Calculated properties

GGA-PBEsol gives Ti4Fe3Rh in P4/mmm an average volume per atom of 13 Å^3/atom. GGA-PBEsol predicts that Fe2Ir5Ni2 in C2/m (remark: not the ground state) has an electronic DOS in a window of about ±0.2 eV centered on the Fermi energy of 1.269 states/eV per atom, a DOS spin polarization near EF of 9.26 %, an isotropic shear modulus μ (Hill approximation) of 149.2 GPa, a Hill-averaged Young's modulus of 380.6 GPa, a largest local spin magnetic moment μ_spin of 2.459 μB and a polycrystalline Poisson's ratio ν (Hill average) of 0.276. HSE predicts that the (0 1 0) surface of Ca2O2Cl3 in C2/m, no. 12 (film 10.0 angstroms in thickness) (remark: doubtful: it includes the strain energy of another functional's geometry) has a surface formation energy of 0.4 J/m^2. optPBE-vdW gives the (101) surface of CsCo2P2 in I4/mmm (14.1 Å film) a total magnetic moment per atom of 0.1 μ_B/atom. DD-r²SCANH predicts that Ba2TlNbO6 in R-3 has a computed widest band gap in the vicinity of the Fermi level of 4.199 eV and a computed energy of the lowest unoccupied state relative to the highest occupied state of 4.199 eV. PET-OMAD-S (machine-learned potential) gives GaAlAg2Se4 in Pc, no. 7 a transverse elastic wave velocity in the polycrystal of 1.764 km s⁻¹ and a Debye characteristic temperature from elastic data of 204.5 K. HSE gives Ag substituting for Cu in WPd3Cu2 in P4/mmm (1 in 8) a substitutional energy of 0.4 eV. HSEsol gives the (0 1 0) surface of CdCu2GeSSe3 in Cm, no. 8 (film 4.0 angstroms in thickness) a computed min. direct gap of 2.712 eV. rVV10 gives V2CdBr6 in C2/m (remark: not the ground state) a total magnetic moment per atom of 0.7 μ_B/atom. r²SCAN predicts that a neutral Au vacancy (site 4 of 4) in In3Au8 in C2/m, no. 12 (In-rich limit, 33-atom supercell) has a defect formation enthalpy ΔHf of -0.1 eV. LDA gives Hg replacing Al in AlSrGeH in P3m1, no. 156 (1-in-18 replacement) a computed widest band gap in the vicinity of the Fermi level of 0.603 eV and a computed energy of the lowest unoccupied state relative to the highest occupied state of 0.000 eV. PBEsol+DMFT gives the (0 1 0) surface of VNb2Se4 in C2/m, no. 12 (film 6.9 angstroms in thickness) (remark: not the ground state) a largest screened d-shell local moment in the paramagnetic phase of 2.985 μB and a largest instantaneous d-electron local moment of 3.158 μB. mBEEF gives a slab cut parallel to the (110) plane of NiCo4 (~8 Å slab cut parallel to the {210} planes of the cubic parent structure) an electronic DOS in a window of about ±0.2 eV centered on the Fermi energy of 0.743 states/eV per atom, a DOS spin polarization near EF of -64.52 % and a largest local spin magnetic moment μ_spin of 2.077 μB. GGA-PBEsol predicts that the (10-10) surface of Al6ZnAg3 in P-3m1, no. 164 (film 7.6 angstroms in thickness) has a ⟨dNN⟩ of 2.624 Å, a geometric slab thickness excluding atomic radii of 6.624 Å and a minimum atomic pair distance r_min of 2.595 Å. HSEsol predicts that Mg2CaAsSb in P3m1, no. 156 has a computed min. direct gap of 1.623 eV. r²SCAN predicts that a neutral Sr interstitial in SrHf3N4 in P63/mmc (48-atom cell) has a largest displacement magnitude among host-lattice atoms of 0.623 Å.